Simulation summary

Formula & Symmetry & Case & Functional & Result \\
\hline
monoclinic ordered ZnGeSb0.5P1.5 & C2 & - & DFT (r2SCAN) & volumetric mass density 4.67 g/cm³; decomposition energy (negative if stable) 46 meV atom⁻¹; cohesion energy 3.12 eV/atom \\
orthorhombic GaPd2Te & Pmc21 & (110) face & RPBE & non-dissociative O2 adsorption energy with the RPBE functional -0.20 eV \\